Calculated properties

4H-SiC in P6₃mc, no. 186, Li at the C position (Li(C)), 4H polytype, quasi-cubic (k) C site, charge +3, Li relaxed off the site, like an interstitial beside a vacancy, no free-carrier scattering, 1e20 defects/cm³, averaged over directions by HSE06 (partly with r2SCAN force constants) + T-matrix and Boltzmann transport (remark: the same calculation in r2SCAN missed its lab check on dopants that give free carriers; from a small supercell, whose images affect the defect strongly) => lattice thermal conductivity κ_L at 300 K in the mass-only approximation for defect scattering 465 W m⁻¹ K⁻¹